DFT results

Q: What does PBEsol on HSE06 geometries give for the B_Ga–F_N pair in gallium nitride (charge +1, spin 1/2, about C1 symmetry, nucleus: Ga with 3 N at 1.95 to 1.96 Å, with the most spin) (remark: this charge is never the stable one; the isotropic part lacks core polarization)?
A: The A_iso(⁶⁹Ga) is 1839 MHz and the Ga-69 dipolar hyperfine constant A_dip (A∥ = A_iso + 2A_dip) is 68.1 MHz.

Q: What does r2SCAN on HSE06 geometries give for the Fe_Ga–Zr_Ga pair in β-gallium(III) oxide (space group #12) (charge +1, spin 5/2, on the Ga site with 6 O at a mean 2.00 Å and the Ga site with 6 O at a mean 2.00 Å, about C1 symmetry, nucleus: Ga with 4 O at 1.83 to 1.86 Å, 3.29 Å from the atom with the most spin) (remark: the isotropic part lacks core polarization; in a test radical the isotropic part was over 25% off the all-electron value)?
A: The A_iso(⁶⁹Ga) is 6.86 MHz and the Ga-69 dipolar hyperfine constant A_dip (A∥ = A_iso + 2A_dip) is 0.88 MHz.